Calculated properties

[HISS] 2H-niobium ditelluride in P6₃/mmc, no. 194, nanosheet, 1 layer thick: work function = 5.3 eV